(0001)-oriented α-Al2O3 with a hydroxylated surface, 15.3 bridge-bonded OH per nm², reaction O-SiMe3* + NH3 → O-H* + SiMe3(NH2) (inhibitor's displacement; following O-H* + SiMe3(NMe2) → O-SiMe3* + HNMe2; the grafted Si is bonded to one O of the surface), 1.37 nm² surface cell by r2SCAN+rVV10 -> length of the new H-O bond in the product 0.96 Å